First-principles data

## Na2CdCl4 (Cmmm)
PBEsol+D3(BJ) results
static dielectric constant ε_0: 5